First-principles data

AuPbTeF in P4/nmm, No. 129 / BEEF-vdW (remark: without LO-TO splitting) / top optical phonon 200 cm⁻¹
MgTi3Co4 in R-3m / r²SCAN (remark: doubtful) / energy of formation -0.32 eV per atom